{"formula": "a-InGaZnO4 at a low density of 5.24 g/cm³", "case": "O atom (bonded to 2 In and 2 Zn; 2.90 Å from the defect) at an O vacancy (charge 0; the missing O was bonded to 2 In and 1 Zn; nearest metals In at 1.6 Å, In at 1.7 Å, Zn at 2.2 Å, Ga at 3.2 Å and Zn at 3.3 Å)", "xc": "LAK on r2SCAN geometries", "remark": "such values missed their lab check; a learned potential made the glass", "electric quadrupole coupling constant C_Q of the O-17 nucleus [MHz]": -1.61}